Calculated properties

Crystal, Symmetry, System, Theory, Remark, Result, measured
Sb6S2Se2Te5, C2/m, -, r²SCAN+D3(BJ), -, unit-cell edge length a 21.42 angstrom; cell parameter along the b axis 4.140 angstrom; cell parameter along the c axis 10.49 angstrom; crystallographic density D_x 5.858 g/cc; average nearest-neighbor distance ⟨d_NN⟩ 2.849 angstrom; β angle of the conventional unit cell 104.2 degrees, -
TiYLa2, Pmmm, -, r²SCAN, -, theoretical E_g 0.00 eV, -
Co5Ag2, I4/mmm, -, r²SCAN, doubtful: it relaxed to a cell whose proportions differ from the given one's by over 8%, density of states N(E) averaged over approximately E_F ± 0.2 eV 0.709 states/eV per atom; spin polarization near the Fermi level -64.15 %; G_H 61.57 GPa; E_VRH 162.8 GPa; C11 226.9 GPa; C12 96.80 GPa, -
ZnMg3O4, R-3m, -, GGA-PBEsol, -, average volume per atom 9.4 Å³/atom, -
O1-NiO2, P-3m1, +1.6% uniaxial strain along [1-100], vdW-DF2, doubtful: it relaxed to a cell whose proportions differ from the given one's by over 8%, average volume per atom 10.7 Å³/atom, -
Pd5Ta, P2/m, -, HSE, -, theoretical E_g 0.00 eV, -
AgCs2I, R3m, -, r²SCAN, -, E_form -0.85 eV per atom, -
KBaSeBr, P4/mmm, -, GGA-PBEsol, -, average volume per atom 34.9 Å³/atom, -
VTa5, P4/mmm, -, r²SCAN, -, average volume per atom 17.3 Å³/atom, -
Ni6Y2B, Fm-3m, -, GGA-PBEsol, without LO-TO splitting, highest optical phonon frequency at Γ 549 cm^-1, -
CuLiH, P4/mmm, -, HSE, -, E_form 0.05 eV per atom, -
zinc-blende SiGe, -, +3.6% biaxial strain in the (111) plane, GFN1-xTB (tight binding), -, theoretical E_g 0.22 eV, "Si0.5Ge0.5 (alloy, amorphous): optical gap 1.43 eV (film, hydrogenated a-Si,Ge:H, about 50 at.% Ge, magnetron sputtered, Tauc plot)"
Al4N3P, Cm, -, PET-MAD-S 1.6+D3(BJ) (machine-learned potential), -, lowest optical-branch frequency at the BZ center (negative for an imaginary mode) 179.2 cm^-1, -
C2GeSi5, Pmm2, -, r²SCAN, -, density of states N(E) averaged over approximately E_F ± 0.4 eV 0.057 states/eV per atom; highest zone-center phonon frequency of the computed cell 810.9 cm^-1, -
In2V3TiHf2C2, Fmmm, -, HSE, -, density of states N(E) averaged over approximately E_F ± 0.4 eV 0.441 states/eV per atom; highest zone-center phonon frequency of the computed cell 690.3 cm^-1, -
Ga7AlAs7Bi, R3m, -, GGA-PBEsol, -, average volume per atom 23.7 Å³/atom, -